Calculated properties

crystal, space group, system, functional, remark, result
Cs4O4Ru, "C2/m, no. 12", "(010) surface, slab thickness = 9.9 Å", HSE, -, computed band gap 1.6 eV
CdCl4Na2, "Cmmm, no. 65", -, vdW-DF-C09, -, volume 24 Å³ per atom
AlCMo2, "R3m, no. 160", "(11-20) surface, slab thickness = 6.0 Å", HSE, doubtful: it includes the strain energy of another functional's geometry, surface energy 2.7 J/m²
Sr2LaFe3O9, P-3m1, "neutral Fe vacancy (site 2 of 2), 45-atom cell, from the pure elements", r²SCAN, doubtful, formation energy 4.4 eV
CoO2Pt delafossite, -, "Be(Pt), 1 out of 7", GGA-PBEsol, -, density of states within about 0.4 eV of the Fermi level 0.194 states/eV per atom
Ca3PdIn3Ge2, P31m, "neutral Ge vacancy, 27-atom cell", SOGGA, -, density of states within about 0.4 eV of the Fermi level 0.346 states/eV per atom
Ga5InS6, "P3m1, no. 156", "Al(In), 1 out of 4", HSE06+D3(BJ), doubtful: it includes the strain energy of another functional's geometry, substitution energy -1.1 eV
BrH2Lu, "R-3m, no. 166", "nanosheet, 2-layer", rVV10, -, computed band gap 1.7 eV
ordered Cd0.25Zn0.75Te, "Cm, no. 8", "(010) surface, slab thickness = 4.4 Å", GGA-PBEsol, -, electron affinity 3.1 eV
MgRu2Ta, "Fm-3m, no. 225", "(110) surface, slab thickness = 8.8 Å", WC, -, work function 4.5 eV
monoclinic lanthanum tantalate, -, "Sc(Ta), 1 out of 4", HSE, -, computed widest gap near the Fermi level 2.926 eV; computed gap between filled and empty levels 1.935 eV; net spin moment of the cell 2 μB; largest spin moment on one atom 0.795 μB
V5Ge, Cmmm, "(100) surface, 8.2 Å film", r2SCAN+D3(BJ)-ATM+SOC, -, work function 4.9 eV
ScSiTe5Y4, "C2/m, no. 12", -, MACE-MPA-0 (machine-learned potential), -, volume 30 Å³ per atom
In2S2Se, "R-3m, no. 166", -, rVV10, -, elastic constant C44 14.88 GPa; Poisson's ratio (Hill average) 0.274
NZr4, "Pm-3m, no. 221", "neutral V(N), 40-atom cell, N-rich growth conditions", vdW-DF-C09, doubtful: it includes the strain energy of another functional's geometry, formation energy 4.8 eV
Cu2V, "I4/mmm, no. 139", "(110) surface, slab thickness = 8.8 Å", HSE, -, density of states within about 0.2 eV of the Fermi level 0.612 states/eV per atom